DFT results

Formula & Space group & System & Functional & Remark & Result \\
\hline
short-circuited Cr(111)/ZrO₂(111)/Cr(111) capacitor with the film in the ferroelectric Pca2_1 phase & - & 6 cation layers in the film, Cr (bcc, Im-3m) strained to the film's in-plane lattice, sharp-interface monodomain model, P defined with respect to cubic fluorite & LDA on r2SCAN+rVV10 geometries & the same calculation in r2SCAN+rVV10 missed its lab check; the electrode is strained by up to 6.5%; an electrode reconstructed; sensitive to spin; includes any change in the interface's bonding & ferroelectric modulation of the electron barrier height (polarisation away from minus towards the electrode) -0.32 eV \\
4H-silicon carbide & - & Si-site Rh (RhSi), 4H polytype, charge -1, spin 1, on the hexagonal site of Si, about Cs symmetry, nucleus: C with 4 Si at 1.87 to 1.89 Å, 4.77 Å from the atom with the most spin, mean of 2 alike & DFT-HSE06 & the ground state is unsure & smallest-magnitude principal value of the ¹³C hyperfine tensor 7.69 MHz; principal ¹³C hyperfine coupling constant of intermediate magnitude 7.70 MHz; largest-magnitude principal component of the carbon-13 HFC tensor 10.0 MHz; core contribution to A_iso(¹³C) -0.57 MHz \\
wurtzite AlN & P63mc & Re on Al's site, charge -1, spin 5/2, about C3v symmetry, nucleus: N with 3 Al at 1.84 to 1.85 Å and 1 Re at 2.15 Å, 2.15 Å from the atom with the most spin, mean of 3 alike & DFT-HSE06 & - & local p-channel spin population (PAW-sphere projection) 0.077 electrons \\
cubic yttrium oxide & - & Y-site Si (SiY), Y site with 6 O ligands, mean bond length 2.28 Å, net spin moment 0 μB when the charge is +1 and 1 μB when it is 0 & DFT-r2SCAN & one charge is never the lowest (negative U); such energies were too low in their lab check & E_abs for electron photoemission to the conduction band from q = 0 (vertical) 1.62 eV \\